Crystal  Symmetry  Case  Theory  Remark  e²qQ/h of ⁴⁵Sc [MHz]
HfO2  Pca21  N on O's site next to Sc on Hf's site, charge +3, spin 1/2, on the O site with 3 Hf at a mean 2.10 Å, about C1 symmetry, nucleus: Sc with 6 O at 1.96 to 2.27 Å and 1 N at 2.29 Å, part of the defect, 2.29 Å from the atom with the most spin  PBEsol on HSE06 geometries  not checked against measurements; the electron may be partly the host's own  -32.4
wurtzite AlN  P63mc  Sc on Al's site next to a vacancy of N, charge 0, spin 1/2, about Cs symmetry, nucleus: Sc with 4 N at 2.08 to 2.88 Å, part of the defect and with the most spin  r2SCAN on HSE06 geometries  not checked against measurements  26.4